Computed values

Compound, Space group, Theory, Volume per atom [A^3/atom]
monoclinic AlIn3P4, Cm, PET-MAD-S 1.6 (machine-learned potential), 24